DFT results

With PBE0, we obtain for TaNbTe8 [P422] (remark: doubtful: it includes the strain energy of another functional's geometry) an alloy formation enthalpy from the P4/mcc parent compounds TaTe4 and NbTe4 of -1.230 meV per atom.